First-principles data

We ran RPBE//rev-vdW-DF2 on the reaction chd* → cyclo[CH2CHCHCHCHCH]* + H* on Ir(111) precovered with 11.6 F per nm² (1.03 nm² cell, chd: 1,3-cyclohexadiene) and found that its forward activation barrier from the adsorbed reactant is 0.52 eV and its coverage-induced shift of the transition-state energy from its clean-surface value, both relative to the gas phase is 0.18 eV.
We ran optB88-vdW//rev-vdW-DF2 on the reaction Ru(dmbd)(CO)3* → Ru(CH3C(CH)C(CH2)CH3)(CO)3* + H* on Ru(0001) precovered with 7.5 H per nm² (1.59 nm² cell, dmbd: 2,3-dimethylbutadiene) (remark: the same calculation in rev-vdW-DF2 missed its lab check on clean surfaces' barriers; a ligand is bound by another atom than usual; DFT didn't follow the whole path) and found that its forward activation barrier from the adsorbed reactant is 0.60 eV.
We ran optB88-vdW//rev-vdW-DF2 on splitting of Mo(CO)6* into Mo(CO)5* and CO* on the (110) face of molybdenum with preadsorbed oxygen at 4.6 × 10¹⁴ cm⁻² (1.75 nm² cell) (remark: the same calculation in rev-vdW-DF2 missed its lab check on clean surfaces' barriers) and found that its forward activation barrier from the adsorbed reactant is 0.33 eV, its TS energy vs. gas-phase reactant is -3.60 eV and its coverage-induced shift of the transition-state energy from its clean-surface value, both relative to the gas phase is 0.77 eV.
When the reaction SiH3N(CH3)2* → N(CH3)2* + SiH3* on Si-terminated CoSi2(111) is calculated with r²SCAN+rVV10//rev-vdW-DF2 (remark: the same calculation in rev-vdW-DF2 missed its lab check; the surface itself rearranges; only an estimate, as no saddle converged), the forward activation barrier from the adsorbed reactant is 0.73 eV and the TS energy vs. gas-phase reactant is -0.42 eV.
When cyclo[CH<sub>2</sub>CHCHCHCHCHCHCH]_ads → cyclo[CCHCH<sub>2</sub>CHCHCHCHCH]_ads + H_ads at the copper (111) surface is calculated with rev-vdW-DF2 (remark: this method missed its lab check), the forward activation barrier from the adsorbed reactant is 1.50 eV.
We ran r²SCAN+rVV10//rev-vdW-DF2 on RuHCl(CO)<sub>3</sub>_ads → RuCl(CO)<sub>3</sub>_ads + H_ads on aluminum-terminated RuAl(100) (remark: the same calculation in rev-vdW-DF2 missed its lab check; the barrier may be too low, as DFT didn't follow the whole path) and found that its forward activation barrier from the adsorbed reactant is 0.76 eV.
We ran optB88-vdW//rev-vdW-DF2 on the reaction CH3C(C)(CH3)NH2* → CH3C(CH3)NH2* + C* on Rh(111) (remark: the same calculation in rev-vdW-DF2 missed its lab check; the barrier may be too low, as DFT didn't follow the whole path) and found that its forward activation barrier from the adsorbed reactant is 1.06 eV.
We ran RPBE//rev-vdW-DF2 on the reaction Ta(N(CH3)2)2* → Ta(CH3NCH2)(N(CH3)2)* + H* on Si-terminated TaSi2(10-12) (remark: the barrier may be too low, as DFT didn't follow the whole path) and found that its forward activation barrier from the adsorbed reactant is 1.36 eV.
When the surface reaction Ti(HN(CH<sub>3</sub>)<sub>2</sub>)(NH)(ads) → Ti(NH)(ads) + HN(CH<sub>3</sub>)<sub>2</sub>(ads) on TiN(100) with mixed N/Ti termination is calculated with rev-vdW-DF2 (remark: this method missed its lab check), the forward activation barrier from the adsorbed reactant is 0.95 eV.
When the dissociation of adsorbed CH<sub>2</sub>OH into adsorbed CHOH and H on W(110) is calculated with optB88-vdW//rev-vdW-DF2 (remark: the same calculation in rev-vdW-DF2 missed its lab check), the forward activation barrier from the adsorbed reactant is 0.53 eV.
We ran rev-vdW-DF2 on the reaction Ti(CH2)(CH3)Cp2* → Ti(CH3)Cp2* + CH2* on Si-terminated C54-TiSi2(111) (remark: this method missed its lab check) and found that its forward activation barrier from the adsorbed reactant is 0.70 eV.
When SiBrI<sub>3</sub>* → SiBrI<sub>2</sub>* + I* on the Si-terminated (10-11) surface of hexagonal MoSi<sub>2</sub> is calculated with RPBE//rev-vdW-DF2 (remark: the reactant is unbound in this method, so this means little), the forward activation barrier from the adsorbed reactant is 0.59 eV.